Formula & System & Functional & Remark & Hf 4f7/2 core ionization energy (relative to the vacuum level of the surface with no adsorbate, calibrated using one experimental peak) [eV] \\
\hline
hydroxylated (-111) face of monoclinic-phase HfO2 bearing 2.3 terminal and 2.3 bridging OH groups per square nanometer & surface Hf atom (bonded to 6 O, and to O of the adsorbate; 1.8 Å below the adsorbate-free surface's top heavy atom) beside intact adsorbed EtOH, surface concentration Γ = 0.76 nm⁻² & HSE06 ΔSCF on r2SCAN+rVV10 geometries & its lab check passed, but had no case like this; its calibration, in a metal, may not carry over; less sure for a transition metal in a compound & 21.49 \\